First-principles data

According to rev-vdW-DF2, copper monoselenide (CuSe) in F-43m has a theoretical electronic band gap of 0.00 eV.
At the DFT-PBE level, HfSnO4 in R-3m shows a theoretical electronic band gap of 2.04 eV.
According to GW (G0W0 from PBE), Zr2RhAuSn2 in R3m has a theoretical electronic band gap of 1.20 eV.
According to HSE06@PBE, RbLiTa2O6 in Pmm2 (lattice fixed to that of KLiTa2O6) has a theoretical electronic band gap of 4.01 eV.